First-principles data

[PET-MAD-S 1.6 (machine-learned potential)] BaMgAg2In (I-4m2), (100) surface, 6.8 Å film: surface energy = 0.73 J/m2
[DFT (r2SCAN)] Pd-Ni-Cu-Sn compound Pd4NiCuSn2 (Pmmm, no. 47), Pt incorporated on the Pd sublattice (PtPd) (site 1 of 3), 12.5% Pt substitution: a-axis length = 3.896 angstrom, b lattice parameter = 4.027 angstrom, unit-cell parameter c = 7.718 angstrom, doped-site bond distance d_avg, averaged over the 12 nearest neighbours = 2.776 angstrom, relative change in mean atomic volume = 0.183 %
[PET-OMat-S (machine-learned potential)] MnNiSe2S2 (Cm, no. 8) (remark: doubtful: it includes the strain energy of another functional's geometry): E_f = -0.36 eV per atom
[DFT-PBEsol] hafnium osmium arsenide HfOsAs (P-62m, no. 189), (10-10) surface, film 5.6 angstroms in thickness: electronic density of states near the Fermi level (within about 0.2 eV) = 0.636 states/eV per atom
[SOGGA] Rh-Co compound RhCo (P-3m1, no. 164), (10-10) surface, film 9.0 angstroms in thickness: electronic density of states near the Fermi level (within about 0.2 eV) = 1.447 states/eV per atom, spin polarization near E_F = -25.03 %, maximum local spin moment = 1.854 Bohr magnetons
[DFT (r2SCAN)] RuCuO4, (010) film, about 9 Å thick ({100} on the underlying tetragonal axes), with Se for the outermost O: work function = 5.81 eV
[DFT (r2SCAN)] MgNiP2O7 (C2), As substituting for O (site 1 of 4), 1 in 21: a-axis length = 6.782 angstrom, b lattice parameter = 8.247 angstrom, unit-cell parameter c = 4.600 angstrom, doped-site bond distance d_avg, averaged over the 2 nearest neighbours = 2.207 angstrom, relative change in mean atomic volume = 6.399 %
[PET-OMat-S (machine-learned potential)] KHSe3 (P-1), (001) surface, 6.3 Å film: surface energy = 0.11 J/m2